First-principles data

Compound & Space group & System & Method & Result \\
\hline
orthorhombic Mg$_{14}$SnSb & Amm2 & biaxially strained by -0.8% in the (001) plane & PET-OMat-S (machine-learned potential) & energy relative to the unstrained cell 0.673 meV/atom; mean in-plane stress, positive in tension -0.568 GPa \\
hexagonal ordered Ta$_{0.5}$Nb$_{0.5}$C & P$\bar{6}$ & +1.5% [0001] uniaxial strain & PET-OMat-S (machine-learned potential) & energy relative to the unstrained cell 4.275 meV/atom; uniaxial stress, positive in tension 7.305 GPa \\